crystal & system & theory & remark & Ga 2p binding energy relative to the average for gallium in the defect-free film [eV] \\
\hline
a-InGaZnO$_4$ at a low density of 5.24 g/cm³ & Ga atom (neighbours O at 1.81, 1.84 and 1.87 Å; H at 1.62 Å; nearest metal Zn at 3.13 Å; 1.6 Å from the defect) at an O vacancy holding one H (charge +1; as H on metal; the missing O was bonded to 1 In, 1 Ga and 1 Zn; nearest metals Ga at 1.6 Å, Zn at 2.1 Å, In at 2.5 Å, Zn at 3.0 Å and In at 3.6 Å) & LAK ΔSCF on r²SCAN geometries & not checked against measurements; a learned potential made the glass; without the cell's charged background, about 0.2 eV higher per unit of positive charge & 0.35 \\